Simulation summary

## clean p(2×2)-reconstructed Si0.5Ge0.5(100) surface with asymmetric dimers, surface Ge atom (bonded to 3 Si, and to Zn of the adsorbate; 0.1 Å below the adsorbate-free surface's top heavy atom) beside intact adsorbed ZnEt2, 0.82 nm⁻² coverage
PBEsol ΔSCF on r²SCAN+rVV10 geometries results
remark: its lab check passed, but had no case like this; one random arrangement of the alloy; a 3p hole stands in for the 3d one; at best metastable, as a reacted form is lower
E_B(Ge 3d5/2) (adsorbate-free surface E_vac = 0, calibrated to one experimental line): 33.42 eV
Ge 3d5/2 BE shift from the substrate signal: -0.51 eV

## bare Ge(100), with buckled dimers (p(2×2)), surface Ge atom (bonded to 3 Ge, and to C of the adsorbate; 0.5 Å below the adsorbate-free surface's top heavy atom; one of 2 alike) beside intact adsorbed thiophene, coverage 0.78 per nm²
PBEsol ΔSCF on r²SCAN+rVV10 geometries results
remark: its lab check passed, but had no case like this; a 3p hole stands in for the 3d one
E_B(Ge 3d5/2) (adsorbate-free surface E_vac = 0, calibrated to one experimental line): 33.75 eV
Ge 3d5/2 BE shift from the substrate signal: -0.08 eV